DFT results

r2SCAN run on mercury beryllium telluride (Hg2BeTe3) (Cc, monoclinic) finished: E_form = -0.27 eV atom⁻¹
PBEsol run on calcium ferrite-type SrSc2O4 finished: net spin moment = 0.00 μB/atom
r2SCAN+rVV10 run on cesium lead selenide (Cs2Pb2Se3) (I213, cubic), V_Se^× center, at the Se-rich extreme finished: energy of formation = 2.25 eV
r2SCAN run on Mg2IrCu3 (R-3m), (20-25) surface finished: WF = 3.93 eV
PBEsol run on tantalum nickel arsenide (TaNiAs) (Pnma, orthorhombic) finished: E_form = -0.49 eV atom⁻¹
r2SCAN run on Sc7Al8TiF48 (R-3) finished: bulk modulus B = 22 GPa
r2SCAN+rVV10 run on corundum-type In2O3 (R-3c) finished: E_form = -1.89 eV atom⁻¹; vs lab value: formation enthalpy -925.92 kJ/mol (α, 298 K)
r2SCAN run on thulium indium telluride (Tm2InTe) (R-3m, rhombohedral) finished: V/N = 28.2 A^3/atom
r2SCAN run on K-Pt-Ga compound KPt4Ga4 (I422, tetragonal) finished: E_form = -0.57 eV atom⁻¹
HSE06 run on In2Si2O7 (Fd-3m, cubic) finished: calculated E_g = 3.71 eV
r2SCAN run on potassium barium gold antimonide (KBaAu2Sb2) (P-3m1, trigonal) finished: E_form = -0.78 eV atom⁻¹
r2SCAN run on TiTa6Mo5 (Cmmm) finished: V/N = 16.8 A^3/atom
r2SCAN run on Sc-Cu compound Sc5Cu2 (C2/c, monoclinic), (30-1) slab finished: surface energy = 1.43 J/m^2
HSE06 run on monoclinic La2SiO5 finished: calculated lowest direct bandgap = 6.36 eV
r2SCAN run on rock-salt TaC finished: E_form = -0.68 eV atom⁻¹; vs lab value: formation enthalpy -34.3 kcal/mol (298 K)
r2SCAN run on zirconium nickel gallium antimonide (Zr2Ni2GaSb) (I-42d, tetragonal), temperature: 300, doping: 20 finished: Fermi surface complexity factor at 300 K for an electron concentration of 10²⁰ cm⁻³ = 4.5, ratio of the maximum n-type power factor along the best axis to the worst-axis power factor at the same carrier concentration and 300 K = 1.1, complexity factor (p-type, 10²⁰ carriers/cm³, 300 K) = 5.5, p-type power factor anisotropy at 300 K (best-axis peak over worst-axis value at the same doping) = 3.1
r2SCAN run on BiAsSe3(11-20) slab (R3m, rhombohedral) finished: r2SCAN E_ads(CH4, molecular) = -0.09 eV
r2SCAN run on Ba3SiO5(112) slab (I4/mcm, tetragonal) finished: E_vac − E_VBM = 2.48 eV
r2SCAN run on Ba3Sc2TiO8 (C2/m), no spin finished: E_form = -3.39 eV atom⁻¹
r2SCAN+rVV10 run on CaGdMg2 (Fm-3m), (100) surface finished: surface energy = 0.97 J/m^2
r2SCAN+rVV10 run on Cd2ZnTe2Se(100) slab (Cmc21, orthorhombic) finished: E_vac − E_VBM = 5.68 eV
r2SCAN run on Hf-Ni-Cu compound Hf2Ni4Cu3 (C2/m, monoclinic), (20-1) slab, spin-restricted finished: WF = 4.24 eV
HSE06 run on K16Na16SiO3(TeO3)15 (P3) finished: calculated band gap with SOC = 4.70 eV
r2SCAN0 run on Mg31MnO32 (Pm-3m) finished: E_form = -2.98 eV atom⁻¹